Relaxed structures from a DFT study of interstitial H near the interface of Al2O3 on Si(001)

They can include metastable forms and reference structures, such as a clean host or a free molecule. Learned potentials proposed many of the starting structures, and made any amorphous part.

A periodic cell (Al54H5O93Si104, net moment 1 μB), relaxed in r2SCAN:
256
Lattice="10.8885 0 0 0 10.8885 0 0.0498 0.3116 31.9149" pbc="T T T"
O 4.056 7.096 0.09
Si 0.252 5.302 0.511
Si 5.124 5.925 0.533
Si 6.011 10.433 0.498
Si 8.371 2.575 0.561
Si 7.748 8.772 0.635
Si 10.699 0.426 0.7
Si 2.578 3.21 0.672
Si 3.059 8.256 0.697
Si 1.397 6.968 1.795
Si 6.823 6.979 1.835
Si 6.871 1.338 1.851
Si 1.448 1.563 1.937
Si 9.587 4.165 1.865
Si 9.499 9.693 1.897
Si 4.115 4.35 1.978
Si 4.318 9.682 1.994
Si 2.857 0.171 3.225
Si 5.526 2.85 3.153
Si 8.229 5.597 3.155
Si 0.054 8.317 3.173
Si 0.029 2.862 3.316
Si 2.722 5.671 3.307
Si 8.218 0.143 3.356
Si 5.557 8.275 3.367
Si 6.878 4.227 4.539
Si 1.437 9.687 4.545
Si 4.171 1.548 4.598
Si 1.401 4.258 4.639
Si 9.578 6.963 4.561
Si 9.586 1.51 4.68
Si 4.124 6.968 4.671
Si 6.893 9.648 4.709
Si 5.516 5.573 5.945
Si 0.095 0.138 5.961
Si 5.509 0.172 5.988
Si 2.79 2.889 5.963
Si 8.217 2.904 5.974
Si 0.043 5.624 5.971
Si 8.267 8.293 6.01
Si 2.771 8.353 5.977
Si 1.437 1.513 7.33
Si 6.875 1.534 7.349
Si 4.157 4.239 7.32
Si 9.584 4.257 7.338
Si 6.871 6.934 7.334
Si 1.423 6.98 7.336
Si 4.136 9.698 7.343
Si 9.631 9.68 7.336
Si 2.781 0.158 8.705
Si 8.264 0.162 8.683
Si 0.065 2.879 8.682
Si 5.505 2.897 8.691
Si 2.806 5.61 8.673
Si 8.236 5.603 8.707
Si 0.083 8.341 8.704
Si 5.513 8.322 8.68
Si 4.152 1.523 10.033
Si 1.44 4.246 10.027
Si 9.596 6.996 10.042
Si 6.899 9.682 10.033
Si 9.601 1.524 10.079
Si 6.874 4.245 10.058
Si 4.164 6.959 10.06
Si 1.423 9.692 10.087
Si 5.556 0.193 11.357
Si 2.784 2.864 11.375
Si 8.201 2.873 11.421
Si 0.083 5.635 11.354
Si 5.568 5.634 11.426
Si 2.792 8.313 11.408
Si 8.243 8.331 11.42
Si 0.066 0.165 11.458
Si 4.203 4.196 12.682
Si 9.567 4.312 12.678
Si 4.215 9.703 12.666
Si 1.447 1.537 12.797
Si 6.859 1.506 12.829
Si 1.419 6.953 12.772
Si 6.933 6.986 12.844
Si 9.556 9.696 12.822
Si 10.883 2.963 14
Si 2.859 5.537 13.979
Si 2.896 11.02 14.044
Si 0.034 8.309 14.133
Si 5.555 8.435 14.087
Si 8.176 0.154 14.235
Si 5.496 2.891 14.163
Si 8.311 5.597 14.19
Si 1.464 4.215 15.32
Si 4.193 6.969 15.254
Si 9.559 1.643 15.443
Si 1.497 9.68 15.353
Si 4.118 1.523 15.549
Si 6.904 4.214 15.53
Si 9.622 6.986 15.632
Si 6.786 9.717 15.694
Si 0.52 0.619 16.375
Si 2.163 2.327 16.532
Si 5.765 5.933 16.628
Si 2.71 8.131 16.595
Si 0.532 5.847 16.675
Si 5.628 0.497 17.045
Si 8.078 2.706 16.955
Si 8.005 8.137 16.979
O 1.6 7.025 17.179
O 6.882 6.955 17.329
O 7.017 1.434 17.507
H 0.167 0.37 17.814
H 4.98 5.381 17.752
O 3.609 8.713 17.804
O 0.386 5.086 18.131
O 2.127 2.443 18.215
O 8.573 8.795 18.341
O 8.58 3.299 18.372
O 5.201 0.493 18.721
Al 1.587 0.901 19.207
Al 0.932 3.671 19.189
O 1.486 10.073 19.304
Al 6.993 0.936 19.375
Al 3.677 8.262 19.454
O 8.742 0.642 19.647
O 2.349 4.726 19.65
Al 1.061 6.115 19.649
O 0.329 2.068 19.723
O 5.344 7.511 19.713
H 5.647 3.769 19.787
O 5.208 4.676 19.848
O 7.894 5.507 19.846
Al 8.637 9.619 19.886
Al 8.007 3.699 20.002
O 10.637 7.29 20.044
O 2.194 7.498 20.016
O 6.612 2.52 20.139
Al 6.26 6.091 20.119
O 6.907 10.14 20.22
Al 4.38 0.273 20.358
Al 0.828 8.824 20.351
O 2.839 1.109 20.499
O 10.903 4.798 20.455
O 4.265 9.458 20.627
Al 9.875 1.498 20.676
Al 3.668 4.457 20.699
Al 9.166 6.526 20.698
O 10.132 9.671 20.817
Al 5.976 8.773 20.892
O 8.067 8.027 21.04
O 9.15 3.056 21.213
O 4.102 3.042 21.648
O 5.337 0.78 21.776
O 6.132 6.472 21.848
Al 2.642 2.02 22.011
O 10.615 0.896 22.123
Al 5.856 2.539 22.108
O 1.493 3.379 22.133
O 6.93 4.02 22.124
Al 10.541 4.365 22.136
O 3.395 5.556 22.084
O 1.347 9.229 22.134
O 9.079 5.614 22.251
Al 10.591 9.995 22.544
O 6.186 9.131 22.664
Al 4.692 6.465 22.827
Al 8.176 8.39 22.834
Al 6.682 10.929 22.848
O 7.401 1.654 22.872
Al 8.35 3.119 22.993
Al 2.153 4.726 23.052
Al 7.238 5.525 23.129
O 0.697 5.654 23.065
O 9.969 8.283 23.179
O 8.33 10.167 23.227
O 3.98 7.961 23.272
O 2.066 1.096 23.381
Al 2.42 8.766 23.406
O 10.112 3.129 23.5
Al 0.276 1.657 23.71
O 5.297 2.709 23.973
Al 10.88 7.003 23.986
O 7.625 7.135 23.953
O 5.464 5.547 24.077
Al 4.975 9.203 24.241
O 10.668 10.795 24.303
O 2.951 4.033 24.423
O 7.973 4.314 24.35
O 5.756 10.839 24.442
O 1.46 7.864 24.6
O 3.229 9.876 24.57
Al 4.713 4.162 24.735
Al 9.04 10.446 24.848
Al 2.199 0.456 25.114
Al 5.094 1.407 25.103
O 10.238 6.156 25.387
O 1.001 1.982 25.452
Al 8.865 5.053 25.629
Al 7.355 7.656 25.641
O 5.677 8.308 25.632
O 3.466 1.583 25.734
O 8.505 9.019 25.717
Al 2.279 3.15 25.921
O 8.508 0.6 26.175
Al 1.949 8.383 26.262
O 7.692 6.085 26.448
O 1.477 10.178 26.425
O 4.438 4.302 26.505
O 1.833 4.928 26.503
O 5.869 2.003 26.582
O 9.868 4.211 26.837
O 3.442 7.419 26.768
Al 0.27 5.709 26.944
Al 3.36 5.68 27.099
Al 7.344 1.359 27.207
O 0.765 7.486 27.221
Al 5.163 8.099 27.42
Al 8.198 9.724 27.386
Al 4.695 2.835 27.698
O 7.209 8.265 27.694
Al 0.407 10.85 27.719
O 2.687 2.898 27.789
O 9.928 9.704 27.932
Al 9.669 2.959 28.019
O 7.954 2.638 28.194
O 5.614 6.513 28.247
Al 7.587 6.565 28.178
O 7.037 10.867 28.231
O 10.59 1.487 28.351
O 4.659 9.419 28.371
O 9.41 6.863 28.534
Al 10.605 8.117 28.51
O 0.517 5.199 28.702
O 4.399 1.33 28.777
O 3.291 5.265 28.884
O 1.776 10.911 28.922
Al 2.671 1.517 28.977
O 5.577 3.756 28.965
Al 1.889 4.176 29.024
Al 5.431 10.735 29.137
O 7.939 5.202 29.294
Al 4.986 5.384 29.434
Al 7.258 3.619 29.549
Al 9.793 5.389 29.633
O 9.905 3.498 29.698
O 0.535 8.564 29.903
O 1.619 2.637 29.954
Al 10.812 2.034 30.212
Al 1.386 9.92 30.382
O 5.702 10.919 30.841
O 0.377 0.393 31.041
O 5.546 5.552 31.033
O 7.538 3.146 31.162
O 10.29 6.018 31.161
H 8.218 8.717 31.16
H 3.46 2.918 31.504
O 2.648 9.602 31.46
O 9.783 1.966 31.885
O 1.529 4.581 31.885

A periodic cell (Al54H5O93Si104, charge -1), relaxed in r2SCAN:
256
Lattice="10.8885 0 0 0 10.8885 0 0.0498 0.3116 31.9149" pbc="T T T"
O 4.113 7.084 0.071
Si 8.394 2.564 0.549
Si 0.291 5.282 0.504
Si 5.173 5.903 0.51
Si 6.061 10.412 0.488
Si 2.63 3.19 0.626
Si 7.809 8.751 0.596
Si 10.738 0.414 0.675
Si 3.104 8.241 0.664
Si 6.938 1.3 1.843
Si 1.464 6.937 1.772
Si 6.899 6.944 1.789
Si 1.517 1.533 1.895
Si 9.65 4.125 1.855
Si 4.182 4.308 1.943
Si 9.568 9.658 1.862
Si 4.382 9.64 1.972
Si 5.605 2.816 3.125
Si 8.306 5.568 3.126
Si 0.133 8.289 3.142
Si 2.934 0.141 3.189
Si 8.305 0.104 3.328
Si 0.113 2.823 3.288
Si 2.801 5.632 3.272
Si 5.64 8.231 3.328
Si 6.975 4.18 4.507
Si 9.676 6.918 4.525
Si 1.536 9.64 4.51
Si 4.272 1.495 4.562
Si 9.692 1.455 4.649
Si 1.501 4.207 4.606
Si 4.225 6.911 4.633
Si 6.992 9.593 4.664
Si 0.208 0.086 5.93
Si 5.623 0.112 5.948
Si 2.907 2.837 5.921
Si 8.33 2.852 5.938
Si 5.623 5.52 5.912
Si 0.151 5.575 5.932
Si 2.883 8.3 5.936
Si 8.373 8.247 5.968
Si 1.58 1.447 7.283
Si 7.007 1.461 7.306
Si 4.285 4.167 7.283
Si 9.714 4.194 7.3
Si 1.55 6.912 7.294
Si 6.998 6.874 7.288
Si 4.268 9.624 7.304
Si 9.753 9.614 7.294
Si 0.226 2.819 8.629
Si 5.646 2.822 8.649
Si 2.938 5.532 8.634
Si 5.646 8.242 8.649
Si 2.933 0.093 8.663
Si 8.411 0.099 8.65
Si 8.37 5.548 8.661
Si 0.212 8.272 8.657
Si 4.305 1.452 10.004
Si 9.8 1.452 10.021
Si 1.593 4.167 10.005
Si 7.033 4.164 10
Si 4.317 6.843 10.025
Si 9.749 6.915 10.005
Si 1.581 9.607 10.021
Si 7.043 9.606 9.986
Si 5.723 0.123 11.322
Si 8.435 2.839 11.334
Si 0.237 5.552 11.337
Si 2.933 8.207 11.339
Si 2.95 2.79 11.376
Si 5.702 5.48 11.408
Si 8.395 8.253 11.376
Si 0.277 10.982 11.415
Si 4.35 9.589 12.569
Si 7.132 1.464 12.693
Si 9.771 4.223 12.701
Si 1.602 6.839 12.748
Si 9.765 9.619 12.731
Si 1.654 1.446 12.814
Si 4.387 4.033 12.754
Si 7.098 6.838 12.754
Si 5.717 8.297 13.939
Si 3.026 5.425 14.032
Si 0.181 2.858 14.063
Si 0.196 8.229 14.072
Si 3.148 10.913 14.064
Si 8.448 11.016 14.107
Si 5.786 2.693 14.171
Si 8.455 5.509 14.193
Si 4.341 6.935 15.238
Si 1.628 9.625 15.288
Si 6.83 9.833 15.348
Si 5.073 0.706 15.369
Si 1.65 4.09 15.411
Si 9.689 1.606 15.524
Si 7.072 4.137 15.58
Si 9.706 7.014 15.585
Si 0.675 0.539 16.381
Si 5.907 5.91 16.62
Si 2.803 8.088 16.56
Si 0.593 5.794 16.697
Si 2.321 2.225 16.83
Si 8.008 8.306 16.919
O 1.71 6.948 17.066
Si 8.117 2.626 17.158
O 6.964 7.061 17.186
Si 4.564 1.669 17.4
H 5.119 3.041 17.517
O 7.154 1.374 17.581
H 0.242 0.225 17.78
H 5.198 5.383 17.801
O 3.569 8.72 17.811
O 0.325 5.157 18.18
O 8.567 8.925 18.288
O 1.746 2.495 18.366
O 8.538 3.378 18.532
O 4.844 0.888 18.867
Al 6.869 0.962 19.305
Al 0.69 3.706 19.321
Al 1.343 0.934 19.396
O 1.36 10.103 19.355
Al 3.578 8.32 19.477
O 5.253 7.614 19.73
O 8.611 0.644 19.788
O 2.154 4.705 19.808
Al 0.959 6.134 19.757
O 0.101 2.101 19.898
O 5.071 4.814 19.86
O 7.751 5.588 19.903
Al 8.524 9.679 19.902
O 2.088 7.538 20.021
O 6.71 10.156 20.031
Al 7.739 3.764 20.129
O 10.534 7.327 20.096
Al 6.08 6.132 20.159
O 6.563 2.419 20.294
Al 0.706 8.851 20.394
Al 4.193 0.39 20.47
O 10.695 4.868 20.511
O 2.607 1.137 20.644
O 4.116 9.551 20.636
Al 3.635 4.497 20.672
Al 9.043 6.556 20.724
Al 9.635 1.571 20.828
Al 5.839 8.88 20.872
O 10.032 9.706 20.867
O 7.976 8.128 21.042
O 8.995 3.163 21.344
O 3.949 3.076 21.692
O 5.186 0.802 21.886
O 6.04 6.566 21.894
Al 5.746 2.577 22.029
Al 2.487 2.106 22.101
O 3.277 5.589 22.114
O 10.423 0.941 22.241
O 1.278 3.402 22.248
O 6.801 4.081 22.154
Al 10.37 4.398 22.202
O 1.243 9.266 22.176
O 8.943 5.708 22.324
Al 10.488 10.036 22.587
O 6.083 9.213 22.655
Al 4.576 6.506 22.824
Al 8.053 8.455 22.834
Al 6.557 10.996 22.927
O 7.279 1.703 22.961
Al 8.191 3.175 23.083
Al 2.028 4.775 23.055
Al 7.118 5.605 23.14
O 0.572 5.711 23.074
O 9.851 8.348 23.232
O 3.89 8.01 23.301
O 8.203 10.213 23.303
Al 2.325 8.8 23.432
O 1.925 1.147 23.455
O 9.951 3.186 23.634
Al 0.137 1.716 23.788
O 5.18 2.759 23.996
Al 10.766 7.052 23.996
O 7.511 7.216 23.982
O 5.339 5.623 24.11
Al 4.879 9.238 24.272
O 2.827 4.08 24.444
O 7.813 4.395 24.404
O 10.593 10.813 24.384
O 5.653 10.863 24.52
O 1.366 7.886 24.621
O 3.125 9.902 24.611
Al 4.602 4.215 24.724
Al 8.96 10.463 24.894
Al 2.086 0.481 25.146
Al 4.993 1.459 25.112
O 10.156 6.189 25.409
O 0.889 2.014 25.545
Al 8.774 5.098 25.648
Al 7.271 7.705 25.66
O 5.598 8.363 25.687
O 3.367 1.611 25.764
O 8.434 9.047 25.795
Al 2.197 3.173 25.931
O 8.457 0.63 26.228
Al 1.869 8.41 26.269
O 4.364 4.339 26.513
O 7.636 6.157 26.493
O 1.393 10.192 26.458
O 5.792 2.031 26.597
O 1.76 4.948 26.559
O 3.363 7.457 26.8
O 9.777 4.259 26.869
Al 0.193 5.741 26.951
Al 3.299 5.716 27.107
Al 7.267 1.391 27.219
O 0.684 7.513 27.239
Al 8.133 9.756 27.446
Al 5.092 8.141 27.462
Al 4.63 2.87 27.696
Al 0.336 10.884 27.727
O 2.639 2.927 27.803
O 7.129 8.32 27.794
Al 9.599 2.987 28.031
O 9.866 9.741 28.005
O 7.888 2.66 28.22
Al 7.53 6.617 28.221
O 5.545 6.543 28.266
O 6.963 10.911 28.259
O 10.53 1.518 28.376
O 4.574 9.442 28.438
Al 10.556 8.149 28.546
O 9.341 6.919 28.615
O 0.447 5.234 28.718
O 4.348 1.363 28.809
O 3.231 5.296 28.9
O 1.735 10.941 28.913
Al 2.621 1.549 28.977
O 5.522 3.774 28.971
Al 1.828 4.206 28.988
Al 5.373 10.767 29.154
O 7.888 5.226 29.317
Al 4.929 5.398 29.427
Al 7.2 3.647 29.57
O 9.854 3.517 29.717
Al 9.741 5.413 29.654
O 0.537 8.561 29.924
O 1.573 2.673 29.957
Al 10.781 2.05 30.195
Al 1.404 9.921 30.359
O 5.703 10.939 30.856
O 0.395 0.394 31.025
O 5.556 5.521 31.011
H 8.281 8.705 31.121
O 7.525 3.158 31.181
O 10.289 6.005 31.19
H 3.496 2.912 31.441
O 2.667 9.594 31.447
O 9.796 1.949 31.878
O 1.579 4.581 31.886

A periodic cell (Al54H5O93Si104, charge +1), relaxed in r2SCAN:
256
Lattice="10.8885 0 0 0 10.8885 0 0.0498 0.3116 31.9149" pbc="T T T"
O 4.06 7.083 0.085
Si 8.368 2.568 0.547
Si 0.261 5.292 0.507
Si 5.126 5.91 0.524
Si 6.017 10.425 0.485
Si 7.752 8.756 0.61
Si 10.699 0.419 0.681
Si 2.585 3.193 0.653
Si 3.063 8.247 0.682
Si 6.881 1.321 1.839
Si 1.41 6.952 1.784
Si 6.834 6.961 1.812
Si 1.456 1.545 1.918
Si 9.597 4.145 1.854
Si 9.506 9.673 1.871
Si 4.122 4.328 1.964
Si 4.331 9.662 1.98
Si 5.535 2.827 3.132
Si 8.238 5.577 3.131
Si 0.06 8.298 3.15
Si 2.865 0.148 3.199
Si 8.23 0.118 3.334
Si 0.04 2.838 3.299
Si 2.732 5.648 3.29
Si 5.569 8.251 3.345
Si 6.892 4.199 4.512
Si 9.592 6.936 4.534
Si 1.45 9.658 4.518
Si 4.184 1.518 4.57
Si 1.416 4.228 4.619
Si 4.141 6.938 4.647
Si 9.603 1.478 4.657
Si 6.91 9.618 4.682
Si 0.111 0.103 5.936
Si 2.809 2.854 5.937
Si 8.231 2.871 5.947
Si 5.532 5.54 5.919
Si 0.056 5.593 5.942
Si 2.784 8.32 5.947
Si 5.523 0.138 5.955
Si 8.283 8.261 5.982
Si 1.459 1.473 7.299
Si 6.892 1.492 7.314
Si 4.181 4.196 7.291
Si 9.602 4.222 7.307
Si 1.441 6.94 7.304
Si 6.892 6.896 7.302
Si 9.652 9.638 7.307
Si 4.154 9.661 7.309
Si 8.283 0.118 8.646
Si 0.086 2.84 8.645
Si 2.823 5.559 8.637
Si 5.53 8.281 8.643
Si 2.804 0.116 8.677
Si 5.53 2.852 8.664
Si 8.257 5.566 8.68
Si 0.101 8.294 8.677
Si 4.171 1.484 10.005
Si 9.628 1.477 10.031
Si 1.457 4.199 9.997
Si 6.91 4.191 10.028
Si 4.188 6.902 10.011
Si 9.626 6.943 10.023
Si 6.921 9.634 9.992
Si 1.454 9.634 10.052
Si 5.579 0.142 11.316
Si 0.109 5.578 11.348
Si 0.093 0.118 11.411
Si 2.796 2.819 11.36
Si 8.266 2.838 11.396
Si 5.586 5.57 11.381
Si 2.812 8.232 11.373
Si 8.261 8.283 11.394
Si 4.239 9.627 12.599
Si 4.202 4.171 12.658
Si 9.635 4.244 12.707
Si 1.449 1.481 12.775
Si 6.9 1.468 12.759
Si 1.449 6.881 12.77
Si 6.963 6.893 12.791
Si 9.609 9.64 12.774
Si 2.877 5.47 14.038
Si 5.561 8.327 14.011
Si 2.883 10.902 13.973
Si 0.053 2.909 14.089
Si 5.544 2.865 14.084
Si 0.056 8.247 14.123
Si 8.276 0.168 14.165
Si 8.338 5.525 14.194
Si 4.207 6.937 15.281
Si 4.143 1.431 15.373
Si 1.49 9.625 15.356
Si 9.568 1.618 15.531
Si 1.561 4.103 15.456
Si 6.897 4.161 15.523
Si 6.977 9.526 15.491
Si 9.681 6.899 15.629
Si 0.51 0.544 16.43
Si 5.887 0.385 16.501
Si 2.294 2.133 16.644
Si 5.775 5.881 16.64
Si 2.712 8.096 16.638
Si 0.559 5.763 16.738
Si 8.096 8.053 17.005
Si 7.995 2.683 17.055
O 6.932 6.91 17.245
O 1.623 6.955 17.201
O 6.91 1.316 17.467
H 0.171 0.222 17.84
H 5.032 5.32 17.783
O 3.594 8.711 17.823
O 0.283 5.084 18.204
O 2.59 1.969 18.25
O 8.571 8.791 18.344
O 8.309 3.287 18.495
H 4.495 1.397 18.75
O 4.992 0.633 19.095
Al 1.662 0.865 19.336
O 1.499 10.05 19.306
Al 0.698 3.8 19.438
Al 6.888 0.882 19.477
Al 3.73 8.273 19.487
O 8.69 0.635 19.634
O 0.332 2.095 19.616
O 5.429 7.617 19.597
O 2.256 4.649 19.677
Al 1.078 6.184 19.703
O 5.196 4.774 19.835
O 7.862 5.569 19.895
Al 8.609 9.628 19.919
O 2.224 7.51 20.029
Al 6.187 6.122 20.076
O 10.637 7.347 20.054
Al 7.704 3.744 20.203
O 6.84 10.104 20.214
O 6.576 2.354 20.357
Al 0.82 8.857 20.392
Al 9.821 1.55 20.645
Al 3.729 4.458 20.618
O 10.812 4.947 20.569
Al 9.161 6.535 20.726
Al 4.268 11.073 20.716
O 2.719 1.004 20.759
O 4.251 9.355 20.795
O 10.13 9.728 20.82
Al 6.025 8.682 20.988
O 8.089 8.091 21.085
O 9.11 3.106 21.214
O 4.041 3.054 21.659
O 6.079 6.661 21.807
O 5.25 0.75 22.035
O 3.359 5.58 22.03
O 10.598 0.973 22.104
Al 2.585 2.105 22.115
Al 5.804 2.541 22.106
O 6.916 4.076 22.078
O 1.393 3.431 22.153
Al 10.479 4.437 22.249
O 1.335 9.273 22.157
O 9.033 5.673 22.314
Al 10.57 10.064 22.552
Al 4.636 6.505 22.785
O 6.211 9.171 22.754
Al 8.175 8.442 22.889
O 7.368 1.699 22.963
Al 8.311 3.149 23.025
Al 2.133 4.784 23.022
Al 6.675 10.965 22.985
Al 7.21 5.588 23.135
O 0.676 5.713 23.108
O 9.965 8.34 23.21
O 3.954 7.978 23.342
O 8.347 10.227 23.255
Al 2.41 8.817 23.438
O 2.011 1.173 23.46
O 10.058 3.175 23.559
Al 0.234 1.707 23.745
O 5.261 2.749 23.983
O 5.443 5.565 23.999
Al 10.864 7.064 24.029
O 7.609 7.173 23.986
Al 4.968 9.226 24.295
O 10.655 10.854 24.308
O 2.914 4.074 24.403
O 7.914 4.359 24.356
O 1.442 7.923 24.633
O 3.226 9.945 24.575
O 5.783 10.848 24.585
Al 4.681 4.21 24.719
Al 9.043 10.488 24.883
Al 5.075 1.449 25.121
Al 2.175 0.504 25.155
O 10.203 6.193 25.406
O 0.959 2.028 25.515
Al 8.827 5.084 25.636
Al 7.34 7.689 25.677
O 5.656 8.311 25.677
O 8.488 9.059 25.738
O 3.447 1.637 25.762
Al 2.251 3.198 25.924
O 8.527 0.642 26.212
Al 1.925 8.413 26.296
O 1.454 10.208 26.441
O 4.41 4.356 26.492
O 1.804 4.965 26.507
O 7.667 6.113 26.476
O 5.862 2.061 26.587
O 9.834 4.243 26.848
O 3.416 7.456 26.8
Al 0.237 5.735 26.955
Al 3.327 5.716 27.104
Al 7.326 1.394 27.209
O 0.737 7.511 27.241
Al 8.185 9.757 27.411
Al 5.142 8.124 27.451
Al 4.672 2.873 27.687
O 7.206 8.297 27.726
Al 0.386 10.881 27.728
O 2.676 2.942 27.8
Al 9.65 2.984 28.025
O 9.915 9.731 27.963
O 7.939 2.66 28.212
Al 7.571 6.593 28.206
O 7.012 10.901 28.231
O 5.605 6.549 28.279
O 10.575 1.514 28.369
O 4.632 9.441 28.402
Al 10.586 8.141 28.535
O 9.393 6.887 28.566
O 0.497 5.216 28.71
O 4.386 1.361 28.776
O 3.27 5.299 28.891
O 1.769 10.937 28.922
Al 2.66 1.547 28.971
O 5.557 3.782 28.959
Al 1.874 4.2 29.023
Al 5.413 10.768 29.133
O 7.923 5.222 29.318
Al 4.966 5.403 29.433
Al 7.234 3.641 29.554
Al 9.776 5.403 29.643
O 9.891 3.516 29.713
O 0.534 8.573 29.925
O 1.611 2.659 29.962
Al 10.807 2.049 30.201
Al 1.397 9.932 30.372
O 5.695 10.939 30.842
O 0.382 0.401 31.034
O 5.54 5.53 31.034
H 8.224 8.698 31.139
O 7.518 3.15 31.168
O 10.286 6.021 31.177
H 3.472 2.901 31.493
O 2.649 9.607 31.465
O 9.775 1.957 31.883
O 1.54 4.577 31.889
